DFT results

r2SCAN meta-GGA gives La3Ru2Al3 (C2/m) an energy of formation of -0.47 eV/atom.
r2SCAN meta-GGA predicts that the Zn-In compound ZnIn (Pm-3m) has an energy of formation of 0.17 eV/atom.
r2SCAN meta-GGA predicts that the lithium barium tantalum oxide LiBa3TaO6 (R-3c) has an energy of formation of -3.00 eV/atom.
r2SCAN meta-GGA gives the Hf-Ti-Rh compound Hf2TiRh9 (P4/mmm) an energy of formation of -0.74 eV/atom.
r2SCAN meta-GGA predicts that Ti2PtCu3 (Fddd) has an energy of formation of -0.34 eV/atom.
r2SCAN meta-GGA gives TlCuPdF5 (Imma) an energy of formation of -1.71 eV/atom.
r2SCAN meta-GGA gives the Sc-Pt-Zn-Ga compound Sc4PtZn2Ga (R-3m) an energy of formation of -0.73 eV/atom.
r²SCAN+rVV10 predicts that the potassium cerium promethium sulfide K4Ce3PmS8 (R-3m) has an energy of formation of -2.15 eV/atom.
r²SCAN+rVV10 gives the rubidium neptunium selenide Rb4NpSe5 (I4) an energy of formation of -1.27 eV/atom.
r2SCAN meta-GGA predicts that the rubidium lanthanum magnesium fluoride Rb2LaMg3F12 (R-3m) has an energy of formation of -3.53 eV/atom.
r2SCAN meta-GGA predicts that the Ba-Ga-Sn compound Ba2GaSn6 (Fm-3m) has an energy of formation of -0.35 eV/atom.
r2SCAN meta-GGA predicts that the Y-Zn-Al compound Y4Zn3Al (Pmmm) has an energy of formation of -0.40 eV/atom.